Calculated properties

Formula; Symmetry; System; Theory; Remark; E_form [eV per atom]
Hf3TiAl2C2; P-3m1; P-3m1 order with 0% unlike pairs; PBE; doubtful: it includes the strain energy of another functional's geometry; -0.70